Calculated properties

DFT-r2SCAN run on D8₈ Mn₅Si₃, (0001) facet, terminated by Mn₃Si₃ over 2 Mn finished: work function φ = 4.32 eV
DFT-r2SCAN run on Fe5CoGe6 (P2/m), (100) surface, ending in 0.5 Ge (out of FeGe3) over half a plane of FeCo, FeGe2.5 (out of FeGe3) and 2 Fe finished: work function φ = 4.60 eV
DFT-r2SCAN run on Au₄Ti (I4/m), (101) facet, terminated by half a plane of Ti over Au finished: work function φ = 3.91 eV
DFT-r2SCAN run on ThAu2 (P6/mmm), (0001) surface, ending in half a plane of Au over Th finished: work function φ = 3.96 eV